Calculated properties

## 6-atom Au cluster supported on α-cristobalite SiO2(101) with a single-silanol density of 4.9 nm⁻², lowest-energy geometry found, no chemical reaction with the support
rev-vdW-DF2 results
remark: the same calculation in r2SCAN+rVV10 missed its lab check
per-atom dissociation energy of the supported cluster into isolated adatoms: 1.79 eV
energy to remove one atom from the cluster as an isolated adatom: 2.85 eV
E/atom above the bulk metal: 1.22 eV
energy released per atom on forming the adsorbed cluster from free gas-phase atoms (positive if exothermic): 2.15 eV
reaction energy for dissociation into adsorbed fragments of 4 and 2 atoms: 1.70 eV
reaction energy for dissociation into adsorbed fragments of 3 and 3 atoms: 3.26 eV

## a 3-atom Ir cluster on Si(111), with one H on each top Si atom, lowest form found, including any reaction with the surface
rev-vdW-DF2 results
remark: the same calculation in r2SCAN+rVV10 missed its lab check; it reacts with the surface, and a lower structure may well be missing
per-atom dissociation energy of the supported cluster into isolated adatoms: 1.48 eV
E/atom above the bulk metal: 0.88 eV
energy released per atom on forming the adsorbed cluster from free gas-phase atoms (positive if exothermic): 6.82 eV

## 3-atom Ir cluster on Ru(0001), with a full layer of H in fcc hollows, lowest-energy configuration found, surface reaction allowed
DFT (PBEsol) results
remark: the same calculation in r2SCAN+rVV10 missed its lab check; it reacts with the surface, and a lower structure may well be missing
per-atom dissociation energy of the supported cluster into isolated adatoms: 0.83 eV
E/atom above the bulk metal: 1.39 eV
energy released per atom on forming the adsorbed cluster from free gas-phase atoms (positive if exothermic): 6.98 eV

## Ru_5 on clean TiN(100), lowest-energy geometry found, no chemical reaction with the support
RPBE results
remark: the same calculation in r2SCAN+rVV10 missed its lab check
per-atom dissociation energy of the supported cluster into isolated adatoms: 1.11 eV
energy to remove one atom from the cluster as an isolated adatom: 2.14 eV
E/atom above the bulk metal: 1.72 eV
energy released per atom on forming the adsorbed cluster from free gas-phase atoms (positive if exothermic): 4.26 eV
reaction energy for dissociation into adsorbed fragments of 3 and 2 atoms: 2.53 eV